Crystal  System  Method  Remark  ⁶⁷Zn quadrupolar coupling constant CQ [MHz]  N↑ − N↓ in the atom's Voronoi cell [electrons]
ZnO  S-S pair (SO–SO), charge +1, spin 1/2, about Cs symmetry, nucleus: Zn with 3 O at 1.94 to 1.95 Å and 1 S at 2.29 Å, 2.29 Å from the atom with the most spin, mean of 2 alike  DD-PBE0 on HSE06 geometries  this charge is never the stable one  18.7  0.002